Calculated properties

crystal, space group, case, functional, remark, result
the reaction Si3H8* → SiH3SiH2SiH2* + H* on Co/Si-terminated CoSi(100) precovered with 1.9 (Cp) per nm², -, 1.56 nm² cell, r2SCAN+rVV10//rev-vdW-DF2, the same calculation in rev-vdW-DF2 missed its lab check on clean surfaces' barriers; an adsorbate has partly split; an adsorbed state may be short-lived; it may split as it lands; the slab's lower magnetic state isn't used, E_a from the adsorbed reactant 0.38 eV
Ba-doped monoclinic Hf0.5Zr0.5O2 (P21/c) with Ba on 3.12% of cation sites and charge-compensating vacancies on 1.56% of O sites, -, "Zr16Hf15BaO63 SQS supercell, one configuration, matched to the polar phase's (111) plane at +2% biaxial strain, own lowest-energy orientation", r2SCAN+rVV10, not checked against measurements, relative energy with respect to the ferroelectric Pca2_1 film -8.6 meV per formula unit
clean Pt(111), -, "ordered monolayer of the alcohol C10H5F17O (R-OH → RO* + ½ H2, R = 1H,1H,2H,2H-perfluorodecyl)", optB88-vdW on rev-vdW-DF2 geometries, this kind of calculation missed its lab check, SAM packing density with the lowest energy per adsorbate (2.5 vs 3 vs 3.75) 3.75 molecules/nm²
wurtzite ZnO, P63mc, "N substitutional on O paired with an Ag substitutional on Zn, charge +3, spin 1/2, about Cs symmetry, nucleus: Zn with 4 O at 1.91 to 2.00 Å, 4.39 Å from the atom with the most spin, mean of 2 alike", DD-PBE0 on HSE06 geometries, -, quadrupole coupling constant of ⁶⁷Zn -14.5 MHz; spin-up minus spin-down electron count in the atom's Voronoi cell -0.001 electrons
Ti2CN, I41/amd, "migration of the F interstitial, kick-out configuration with F in place of N at the energy minimum, transport along the fastest axis [001], HF/H2 atmosphere with 1 bar of each gas, hypothetical dilute solution with no compound forming", PBEsol + harmonic transition-state theory on rescaled r2SCAN geometries and vibrations, "not checked against measurements; the lowest interstitial has a host atom off its site, which may take a high barrier to reach; in the undisturbed crystal it would dissolve less, bind to vacancies much more strongly and perhaps move faster; reaching this path from the most stable site may cost more", common logarithm of the permeability coefficient in atoms per metre per second at 100 °C -68.2; common logarithm of the permeability coefficient in atoms per metre per second at 400 °C -30.1; common logarithm of the permeability coefficient in atoms per metre per second at 800 °C -12.3
O absorbed interstitially just beneath the Ti5Si3(0001) surface with Si/Ti termination, -, "weakest-bound of 5 O_ads per cell (10.4 nm⁻²) taken to its lowest-energy O_sub site ≤ 2.15 Å deep, the rest remaining O_ads", RPBE on rescaled rev-vdW-DF2 geometries, "the same calculation in rev-vdW-DF2 missed its lab check on pure metals; reference state: metastable, as a structure with one of the layer's atoms under the surface lies lower", energy relative to adsorbed O -1.44 eV
interstitial H in amorphous In-Si-O with an In/Si atomic ratio of 5/1, -, "q = -1, H–In = 1.73 Å, nearest O at 2.37 Å from H", r2SCAN meta-GGA, a learned potential made the glass; this method's wavenumbers just missed their lab check, highest harmonic vibrational frequency of H 1755 1/cm; Bader charge of H -0.38 e
Al2O3/Si(001) stack, -, O atom (bonded to 2 Al at 1.69 to 1.71 Å with an angle of 121°; 3.2 Å from the defect's centre; 2.4 Å into the amorphous Al2O3 from the interface) at a Si dangling bond (backed by two Si and one O) (charge 0; spin moment 1 μB; 0.6 Å into the Si from the interface) in a stack, HSE06 hybrid DFT, one small model of the interface, ground-state IAO charge of O -0.93 e
hydroxylated (101) surface of α-cristobalite SiO2 with 4.9 single silanol groups nm⁻², -, "etch step (*NH)(*O)2SiF + HF(g) + NH3(g) → (*O)2SiF2···*NH2 + NH3(g) (HF adding across the Si-N back bond, with NH3 as the proton's relay; NH in place of one of the site's O neighbours), periodic surface cell, 1.63 nm² in area", transition-state theory on RPBE//r2SCAN+rVV10, r2SCAN+rVV10 missed its lab check on barriers; a higher saddle may lie on the way; the saddle covers only a later part of the step; this method's largest rise lies between other states, "lg(k/s⁻¹) at 25 °C, reactant already adsorbed -1.0; lg(k/s⁻¹) at 250 °C, reactant already adsorbed 4.8; lg(k/s⁻¹) at 600 °C, reactant already adsorbed 7.9"
CoCp(CO)2 adsorbed on bare rutile TiO2(110), -, associative (non-dissociative) adsorption at 0.87 nm⁻², r2SCAN+rVV10, -, shortest adsorbate–surface O–Ti distance 2.31 angstrom; maximum adsorption-induced Co–C bond length change -0.042 angstrom; largest change in C–C bond distance upon adsorption 0.035 angstrom; maximum adsorption-induced C–O bond length change 0.019 angstrom
a bilayer of MoSiGeN4 (N-Si-N-Mo-N-Ge-N from the bottom) in AbBcBbA CaAbAaC stacking, -, "sites lettered from the bottom, anions in capitals", rev-vdW-DF2 with spin-orbit coupling, not checked against measurements, "valence band edge E_v at the zone centre relative to the vacuum above the top surface -5.948 eV; layer-resolved VBM weight (layer 1, numbered bottom to top) 2 %; layer-resolved VBM weight (layer 2, numbered bottom to top) 98 %; conduction band minimum at K relative to the top vacuum level -5.266 eV; fraction of the CBM state localized on layer 1 from the bottom 100 %; fraction of the CBM state localized on layer 2 from the bottom 0.00 %"
Mo, Im-3m, "B-C interstitial pair, 108-atom host supercell", RPBE on rescaled r2SCAN geometries, "not checked against measurements; the interaction reaches far, so further shells and periodic images may matter", binding energy of the lowest-energy configuration found (positive = attractive) 0.370 eV
Co, P63/mmc, "surface step with line direction [0001] on the (10-10) plane, (6-1-50) vicinal slab, no reconstruction, step height 1 layer, terrace width 13.5 Å, short first interlayer spacing on the terrace, second-lowest-energy step-edge termination (PBEsol), minimum coordination number 5 at Co, mean for Co sites of coordination number 10 within 2.92 Å", DFT (PBEsol), -, outward relaxation perpendicular to the vicinal surface relative to the bulk-terminated position 0.02 angstrom; mean bond-length relaxation (d − d_bulk)/d_bulk -0.3 %; mean energy of the filled d states (E_F set to zero) -2.11 eV; site-resolved magnetic moment 1.66 μB
cubic Y2O3, Ia-3, "Ge on Y's site next to a vacancy of O, charge +1, on the Y site with 6 O at 2.25 to 2.33 Å", r2SCAN meta-GGA, -, average Bader charge of 2 O atoms 3.4 Å from the defect center -1.48 e; Bader charge on a single O atom at 3.8 Å from the defect centre -1.47 e; Bader charge on a single Y atom at 3.9 Å from the defect centre 2.20 e; Bader charge on a single O atom at 4.5 Å from the defect centre -1.48 e; Bader charge on a single O atom at 4.6 Å from the defect centre -1.47 e; Bader charge on a single O atom at 5.2 Å from the defect centre -1.45 e
CF2(ads) → CF(ads) + F(ads) on the Rh(100) surface, -, -, harmonic transition-state theory on optB88-vdW//rev-vdW-DF2, the same calculation in rev-vdW-DF2 missed its lab check on barriers, "log10(k_1/s⁻¹), forward step, T = 200 °C 9.8; log10(k_1/s⁻¹), forward step, T = 300 °C 10.3; log10(k_1/s⁻¹), forward step, T = 400 °C 10.6; log10 of the site-normalized backward rate constant in s⁻¹ at unit coverages, 300 °C 2.3"
reaction ScCp3* → ScCp2* + (Cp)* on Al/Sc-terminated Al3Sc(111) precovered with 3.4 C2H5 per nm², -, slab area 2.03 × 10⁻¹⁴ cm² per cell, harmonic transition-state theory on rev-vdW-DF2, "this method missed its lab check on clean surfaces' barriers; the layer rearranges into a higher form than its reference, and a lower one may exist; any barrier to entering the layer is left out; only an estimate, as no saddle converged; may be too fast, as any rise to the separated fragments isn't counted", "base-10 logarithm of the reaction probability per incident gas molecule at 300 °C, if not blocked by the layer -0.1"
Ir segregant at the coincidence interface between Cu(111) and β-Si3N4(0001), -, "on the most strongly compressed Cu site, 0.50 nm²/solute, 9:1 matched surface cells, rotated 0°, Si3N4 strained by -0.3%/-0.3%", r2SCAN meta-GGA, "not checked against measurements; an idealized interface, with no sites tried inside the Si3N4", segregation energy relative to a substitutional site in bulk Cu (negative = favorable segregation) -0.10 eV
HfO2, Pca21, "Sc substitutional on Hf paired with a N substitutional on O, energetically preferred configuration in each charge state", HSE06 hybrid DFT, not checked against measurements, "lowest diagonal component of the elastic dipole tensor in its principal axes, for charge state +2 and a Fermi level at the valence band edge (positive if it swells the crystal) -1.9 eV; middle principal elastic dipole moment at charge +2, Fermi level at VBM (sign convention: positive expands the crystal) 6.0 eV; largest eigenvalue of the defect force-dipole tensor at charge +2, with the Fermi level at the valence band edge (positive when the defect expands the lattice) 12.2 eV"
otherwise H-covered Si(110), -, "band of the scissor of SiH2 bonded to C and Ge (one mode per cell) at the reacting site after the step SiH3CH3(g) → SiH2CH3* + H* (at two bonded surface atoms (bare Ge and bare Ge)), 1.3 nm² cell", rev-vdW-DF2, the product may have lower forms, harm. freq. 904 1/cm
oxygen interstitial (O_i) in the vicinity of the SiO2–4H-SiC(1-100) interface, -, "4.7 Å into amorphous SiO2 from interface 2, bonded to 1 O + 1 Si at charge 0 and to 2 Si at charge -2", HISS, one site in one model; shallow levels aren't counted, favored charge state with the Fermi energy at the 4H-SiC VBM 0.00 e; stable charge q for a Fermi energy at the 4H-SiC conduction-band edge -2 e
amorphous gallium zinc oxide with an atomic Ga:Zn ratio of 1:2, -, "Zn atom (neighbours O at 1.79, 1.84 and 1.98 Å; nearest metal Zn at 2.79 Å; 2.36 Å from the defect) at an O vacancy (charge +2; the missing O was bonded to 4 Zn; nearest metals Zn at 2.4 Å, Zn at 2.5 Å, Zn at 2.7 Å, Zn at 2.8 Å and Zn at 3.2 Å)", LAK on r2SCAN geometries, such values missed their lab check; a learned potential made the glass, ⁶⁷Zn quadrupole coupling constant (C_Q) 55.5 MHz; η (EFG) 0.74
wurtzite AlN, P63mc, "Hf on Al's site next to Ti on Al's site, charge 0, spin 1, about C1 symmetry, nucleus: Al with 4 N at 1.87 to 1.90 Å, 5.32 Å from the atom with the most spin", HSE06 hybrid DFT, the isotropic part lacks core polarization, ²⁷Al isotropic hyperfine coupling constant 8.66 MHz; ²⁷Al dipolar hyperfine coupling b (A_∥ = a_iso + 2b) 0.57 MHz
conversion of surface-bound CH3CH2I to surface-bound CH3CHI and one H adatom on Ru(0001) with acac preadsorbed at an areal density of 2.5 nm⁻², -, "1.59 nm² cell, acac: acetylacetonate", RPBE//rev-vdW-DF2, "the barrier may be too high, as the path starts above the reactants' lowest state; the reactant is unbound in this method, so this means little", E_a from the adsorbed reactant 0.76 eV
amorphous indium gallium oxide with an atomic In:Ga ratio of 1:5, -, "O atom (bonded to 1 In and 2 Ga; 3.74 Å from the defect) at an O vacancy holding two H (charge 0; as two H on metals; the missing O was bonded to 1 In and 2 Ga; nearest metals Ga at 1.6 Å, Ga at 2.1 Å, In at 2.4 Å, Ga at 3.2 Å and Ga at 3.6 Å)", HSE06 on r2SCAN geometries, such values missed their lab check; a learned potential made the glass, ¹⁷O C_Q 5.93 MHz